Computed values

| Crystal | Space group | System | Theory | Remark | Surface energy per unit area [J/m²] |
|---|---|---|---|---|---|
| MgLa2O4 | Cmce | (110) surface, 7.5 Å film | LAK | doubtful: it includes the strain energy of another functional's geometry | 1.44 |
| TiTa2Ge3Si3 | C2 | (001) surface, 6.7 Å film | r²SCAN | - | 2.23 |